According to r²SCAN+rVV10, the reaction MoCl5 → MoCl4* + Cl* at a full inhibitor layer of aniline (bound by aniline + OH* → C6H6N* + H2O; 3.9 per nm²), less one molecule per cell, on a-Ta₂O₅ (4.7 OH/nm²) (1.27 nm² cell) (remark: an unconfirmed saddle; one patch of a glass that a learned potential made; the slab has a lower form) has a Mo–O distance of the forming or breaking bond in the activated complex of 2.77 angstrom, a Cl–Ta distance of the forming or breaking bond in the activated complex of 4.09 angstrom, a Mo–Cl distance of the forming or breaking bond in the activated complex of 2.46 angstrom and an O–Ta distance of the forming or breaking bond in the activated complex of 1.88 angstrom.
According to r²SCAN+rVV10, perovskite SrTiO3 with 6 Hf for Ti in 8 formula units (one quasi-random cell, stress-free, space group P21) (remark: not checked against measurements) has a VBM O fraction of 0.96, a Ti character of the CBM of 0.76, a Hf character of the CBM of 0.13 and an O character of the CBM of 0.09.
According to transition-state theory on rev-vdW-DF2//r²SCAN+rVV10, 1,2,4-triazole adsorbed on clean Cu(111) (0.88 nm² cell, gas at 10 Pa) (remark: this method missed its lab check on desorption) has a log10 θeq of the intact molecule at 250 °C, neglecting reactions of -5.7.
According to rev-vdW-DF2, Ni(acac)2 adsorbed on Al/Ni-terminated NiAl(110) precovered with 1.8 acac per nm² (1.64 nm² cell, acac: acetylacetonate) has a shortest bond from adsorbate Ni to surface Ni of 2.57 angstrom, a minimum adsorbate–surface Ni–Al distance of 2.72 angstrom, a minimum adsorbate–surface O–Al distance of 1.90 angstrom, a maximum C-C bond length within the adsorbate of 1.52 angstrom, a longest Ni–O bond in the adsorbed species of 2.06 angstrom and a longest C–O bond in the adsorbed species of 1.31 angstrom.
At the PBEsol + harmonic transition-state theory on rescaled r²SCAN geometries and vibrations level, diffusion of interstitial boron in cubic RhAl (rhodium aluminide) in Pm3̄m, no. 221 (remark: not checked against measurements; most of the impurity would be trapped at vacancies, so a measured diffusivity would be lower) shows a log₁₀[D(100 °C)/(m² s⁻¹)] of -14.1, a log₁₀[D(400 °C)/(m² s⁻¹)] of -10.7, a log₁₀[D(800 °C)/(m² s⁻¹)] of -9.1, an apparent activation energy of the diffusion coefficient at 400 °C of 0.57 eV and a log10 of the diffusion pre-exponential factor D0 (m²/s) at 400 °C of -6.4.
At the HSE06 level, an oxygen vacancy in monoclinic hafnium oxide in P2₁/c, no. 14 (charge -1, spin 1/2, on the O site with 4 Hf at a mean 2.20 Å, about C1 symmetry, nucleus: Hf with 6 O at 2.02 to 2.29 Å, 3.27 Å from the atom with the most spin) shows a Voronoi spin population of the atom of 0.102 electrons, a spin-up minus spin-down s occupation in the atom's PAW sphere of 0.001 electrons, a p-orbital spin population in the atom's PAW sphere of 0.001 electrons and an atomic d spin population ρd (PAW sphere) of 0.073 electrons.
According to HSE06 on r²SCAN geometries, a Ga atom (bonded to 4 O at 1.81 to 1.87 Å) in indium gallium oxide (amorphous, 1 In per 1 Ga) (defect-free, quenched sample 4) (remark: such values missed their lab check; a learned potential made the glass) has a C_Q(⁷¹Ga) of -12.6 MHz.
According to HSE06, C on Si's site next to O on N's site in β-Si3N4 in P63/m (charge 0, spin 1/2, on the N site with 3 Si at a mean 1.73 Å, about Cs symmetry, nucleus: Si with 4 N at 1.72 to 1.76 Å, 2.72 Å from the atom with the most spin, mean of 2 alike) (remark: the isotropic part lacks core polarization) has a ²⁹Si isotropic hyperfine coupling constant of -33.5 MHz and an axial component b of the ²⁹Si hyperfine tensor (A∥ = a + 2b) of -1.96 MHz.